First-principles data

TiCrSr2O6 (No. 225)
functional: r2SCAN+U
largest atomic moment: 1.64 μB
magnetisation: 0.00 T
lead of parallel spins over the best other order: -22 meV per magnetic atom

aluminium orthoborate (AlBO3) (No. 33)
functional: DD-r2SCANH
calculated band gap: 10.86 eV

InNbO4 (Pnc2)
functional: r2SCAN
density: 6.19 g/cm³
cohesive energy: 5.85 eV/atom

HfInBiSe (C2/c)
functional: r2SCAN+rVV10
density: 9.46 g/cm³
energy above competing phases: 46 meV/atom
cohesive energy: 4.31 eV/atom
states at Fermi level: 0.17 per eV per atom